Calculated properties

- NbSi in Cmcm: r²SCAN lowest plasma frequency of any direction 4.70 eV, highest plasma frequency of any direction 6.71 eV, plasma frequency along a 4.70 eV, plasma frequency along b 4.84 eV, plasma frequency along c 6.71 eV, root-mean-square Fermi velocity 5.85 10⁵ m/s
- CuAl2-type FeGe₂: r²SCAN lowest plasma frequency of any direction 2.19 eV, highest plasma frequency of any direction 2.30 eV, plasma frequency along a 2.30 eV, plasma frequency along b 2.30 eV, plasma frequency along c 2.19 eV, root-mean-square Fermi velocity 4.43 10⁵ m/s